Computed values

A Zn_In center in HfPdAgIn [F-43m] (substitution level 1/8) was studied in r²SCAN (remark: doubtful), where its substitution energy equals 0.34 eV.
An As_Sb center in Y4SiSb2 [I-42d] (substitution level 1/8) was studied in r2SCAN+rVV10, where its substitution energy equals -0.53 eV.
An In_Zn center in Mn3Pd4Zn [I4/mmm] (substitution level 1/4) was studied in r²SCAN, where its substitution energy equals 0.08 eV.
Sn substituting for Pt (site 3 of 3) in Pt3Al [P4/mbm] (1 in 24) was studied in GGA-PBEsol (remark: doubtful: a label or description may not fit the structure that was computed), where its substitution energy equals -0.25 eV.
Within rMS-RPBEl, an Al_Si center in hexagonal YSi2 (substitution level 1/24) (remark: doubtful: it includes the strain energy of another functional's geometry) is found to have a substitution energy of -0.24 eV.
A Bi_Zr center (site 2 of 2) in Zr4GaN2S [P-6m2] (substitution level 1/16) was studied in GGA-PBEsol (remark: doubtful), where its substitution energy equals 3.50 eV.
Within DFT-LDA, a Nb_Hf center in Hf4AlP [I422] (substitution level 1/16) (remark: doubtful: it includes the strain energy of another functional's geometry) is found to have a substitution energy of 0.19 eV.
Within r²SCAN, an Au_Lu center in LuVO4 [C2/c] (substitution level 1/4) is found to have a substitution energy of 12.10 eV.
Within HSE, a Ge_Al center in Sr2AlNbO6 [Fm-3m] (substitution level 1/4) (remark: doubtful: it includes the strain energy of another functional's geometry) is found to have a substitution energy of 5.90 eV.
A Sn_Pt center in L1₁-ordered PtCu (substitution level 1/16) was studied in GGA-PBEsol, where its substitution energy equals 0.10 eV.
Within SevenNet-l3i5 (machine-learned potential), Hg substituting for Al in Zr6RhAl2 [P-62m] (1 in 6) is found to have a substitution energy of 0.28 eV.
A Ta_Zr center (next to 4 Hf, 4 Zn and 4 Zr) in HfZr4Zn3 [P4/mmm] (substitution level 1/16) was studied in optB88-vdW (remark: doubtful: it includes the strain energy of another functional's geometry), where its substitution energy equals 0.54 eV.
Na substituting for Li (site 1 of 2) in Li2BeSiTe4 [I-4] (1 in 8) was studied in GGA-PBEsol, where its substitution energy equals 0.46 eV.
Within r2SCAN+SOC, a Nb_Hf center in HfSb [P213] (substitution level 1/16) (remark: doubtful: it includes the strain energy of another functional's geometry) is found to have a substitution energy of 0.71 eV.
A Pb_P center (4-fold site) in MgP4 [P-1] (substitution level 1/24) was studied in r2SCAN+rVV10 (remark: doubtful: it includes the strain energy of another functional's geometry), where its substitution energy equals 2.07 eV.
Au substituting for Cu in CeCu2In [Fm-3m] (1 in 16) was studied in r²SCAN (remark: doubtful: it includes the strain energy of another functional's geometry), where its substitution energy equals -0.72 eV.